Simulation summary

Formula, Symmetry, System, Theory, Remark, Result, experiment
AlB4N5, "I-4, No. 82", -, DFT-r2SCAN, -, lattice constant a 5.945 Å; lattice parameter c 3.793 Å, -
NiAs-type aluminum arsenide, "P6_3/mmc, No. 194", -, DFT-r2SCAN, -, density of states N(E) averaged over approximately E_F ± 0.4 eV 0.196 states/eV per atom, -
VCo3, Pm-3m, "(311) surface, 5.2 Å film", DFT-r2SCAN, doubtful, density of states N(E) averaged over approximately E_F ± 0.2 eV 0.874 states/eV per atom; spin polarization ratio near the Fermi energy -53.05 %; highest spin magnetic moment among all atomic sites 2.147 μB, -
CaRu6P4, P-6m2, "neutral P vacancy (9-fold site), 33-atom cell, from the pure elements", DFT-HSE06, doubtful: it includes the strain energy of another functional's geometry, formation energy 6.46 eV, -
Sr2PdCu4Sb3, "P-4m2, No. 115", "neutral Pd_Cu defect (site 2 of 3), 30-atom cell, from the pure elements", PET-OMat-S (machine-learned potential), -, formation energy -0.71 eV, -
magnesium hafnate, "R-3, No. 148", "(10-11) surface plane, 4.4 Å film", r²SCAN+D3(BJ), -, γ_surf 1.16 J/m^2, -
zinc-blende GaP, F-43m, "Pt substituting for Ga, 1 in 27", r²SCAN+D3(BJ), "doubtful: the moment doesn't fit the electron count, so bands are partly filled on this k-mesh", net spin magnetic moment per cell 1.25 μB; highest spin magnetic moment among all atomic sites 0.279 μB, -
Nb14MoRh, "P4/mmm, No. 123", -, DFT-r2SCAN, -, lattice constant a 6.528 Å; lattice parameter c 6.558 Å, -
InGa6As4Sb3, P1, "neutral As vacancy (site 1 of 4), 28-atom cell, from the pure elements", vdW-DF2, doubtful: it includes the strain energy of another functional's geometry, formation energy 1.44 eV, -
Nb2VMo, "F-43m, No. 216", "(110) surface plane, 6.7 Å film", DFT-r2SCAN, -, density of states N(E) averaged over approximately E_F ± 0.2 eV 1.183 states/eV per atom, -
CaAgGa4, "C2/m, No. 12", -, DFT-HSE06, doubtful: it includes the strain energy of another functional's geometry, heat of formation -0.24 eV per atom, -
Pd2CuSn, P4/mmm, "neutral Sn-on-Cu antisite, 32-atom cell, from the pure elements", SevenNet-0 (machine-learned potential), -, formation energy 0.08 eV, -
BaTiPt, "P4/nmm, No. 129", "(101) surface plane, 11.6 Å film", r²SCAN+SOC, doubtful: it includes the strain energy of another functional's geometry, γ_surf 1.02 J/m^2, -
SnS2, Fd-3m, -, DFT-r2SCAN, -, volume 23.6 Å^3/atom, -
zinc-blende InAs, F-43m, -, DFT-HSE06, -, computed largest eigenvalue gap in the neighborhood of the Fermi level 0.374 eV; computed HOMO-LUMO gap 0.374 eV, "band gap = 0.36 eV (cubic, 300 K)"
WPd3Cu2, "P4/mmm, No. 123", "tungsten-site vanadium, 1 in 4", DFT-PBEsol, -, substitution energy -0.38 eV, -
Mg3ZnAl3, P63/m, "(0001) surface, 11.7 Å film", DFT-PBEsol, -, electron work function 3.80 eV, -
CoPd, "P3m1, No. 156", "Li_Pd defect (site 3 of 6), 16.7% Li", DFT-HSE06, -, highest spin magnetic moment among all atomic sites 2.370 μB, -
Ni2Zr3Ge4, C2/m, -, DFT-PBEsol, -, volume 16.1 Å^3/atom, -
Ti2Nb5Mo, "I4/mmm, No. 139", "(100) surface plane, 11.4 Å film", SOGGA, doubtful: it includes the strain energy of another functional's geometry, γ_surf 2.37 J/m^2, -
PbNbF6, "Fm-3m, No. 225", -, DFT-PBEsol, -, density of states N(E) averaged over approximately E_F ± 0.4 eV 1.019 states/eV per atom, -
ZrTi2Al5, "I4/mmm, No. 139", "Ge_Al defect (next to 8 Al and 4 Zr), 1 in 25", DFT-HSE06, -, density of states N(E) averaged over approximately E_F ± 0.4 eV 0.363 states/eV per atom, -
AlB3N3As, Pm, "neutral N vacancy (site 2 of 3), 32-atom cell, from the pure elements", DFT (LDA), -, formation energy 4.31 eV, -
BaNiSe2O8, "R-3, No. 148", "neutral V_O defect (3-fold site), 36-atom cell, from the pure elements", DFT-HSE06, -, formation energy 0.91 eV, -
Fr3K2AgSb2, "R-3m, No. 166", "neutral Sb_Ag defect, 32-atom cell", DFT-r2SCAN, -, net spin magnetic moment per cell 2 μB; highest spin magnetic moment among all atomic sites 0.245 μB, -
MgY2Ni9, "R3m, No. 160", -, DFT-r2SCAN, -, volume 13.6 Å^3/atom, -
IrAl3, "Cmcm, No. 63", "(001) surface plane, 12.7 Å film", DFT-r2SCAN, -, electron work function 4.35 eV, -
BaAl2Ti2O8, "P-3, No. 147", "(10-11) surface plane, 12.3 Å film", HSEsol+SOC, -, ionization energy 7.57 eV, -
ordered Sn0.25Ge0.5625Si0.1875, "P1, No. 1", "neutral V_Ge defect (site 3 of 9), 32-atom cell, from the pure elements", DFT-PBEsol, doubtful, formation energy 1.34 eV, -
ordered ZnS0.75Te0.25, "R3m, No. 160", -, DFT (LDA), -, computed HOMO-LUMO gap 0.034 eV, -
infinite-layer SrCuO2, P4/mmm, "Sb substituting for Cu, 12.5% Sb", mBEEF, -, density of states N(E) averaged over approximately E_F ± 0.4 eV 0.171 states/eV per atom, -
Rb3As2, "C2/c, No. 15", "(110) surface plane, 6.3 Å film", N12, -, density of states N(E) averaged over approximately E_F ± 0.2 eV 0.571 states/eV per atom, -